Calculated properties

Crystal  System  Functional  Remark  Bond distance R(N–H) [Å]  Bond distance R(N–Si) [Å]  N–C bond length to the adsorbate [Å]
non-crystalline Si₃N₄ with 4.3 F and 4.3 NH terminations per nm²  surface N atom (bonded to H and Si, and to C of the adsorbate; 0.2 Å below the adsorbate-free surface's top heavy atom) beside reacted CO (inserted into a surface Si-N bond), areal coverage of 0.86 per square nanometer  r2SCAN+rVV10  one small patch, and a learned potential made the glass; the surface is metastable, as it has a lower form; other products may be lower  1.01  1.74  1.38